{"compound": "NbW", "space_group": "Cmmm", "system": "(010) surface, 15.9 Å film", "method": "PBEsol+SOC", "work function φ [eV]": 4.7}
{"compound": "Zr₂TaNb₅N₅", "space_group": "Pmm2", "system": "substitutional tin impurity at the niobium site (SnNb) (site 4 of 5), 1 in 10", "method": "r²SCAN", "electronic density of states near the Fermi level (within about 0.4 eV) [states/eV per atom]": 0.538}
{"compound": "TaWS₄", "space_group": "P6̄m2", "system": "neutral missing sulfur atom (VS) (next to 3 W), 24-atom cell", "method": "rVV10", "electronic density of states near the Fermi level (within about 0.4 eV) [states/eV per atom]": 0.391}
{"compound": "NiSi₂", "space_group": "P3̄m1", "system": "(0001) surface, 5.3 Å film", "method": "GGA-PBE", "computed energy band gap [eV]": 0.0}